Calculations on Br2Fr3H (P-3m1) with DFT (r2SCAN) yield a one-third of the trace of the high-frequency dielectric tensor of 2.684, a polarization-averaged long-wavelength refractive index of 1.638 and a birefringence (ne − no) of 0.008.

With HLE16, we obtain for Ca2MgO4Sr (Cmmm) a one-third of the trace of the high-frequency dielectric tensor of 3.282 and a polarization-averaged long-wavelength refractive index of 1.812.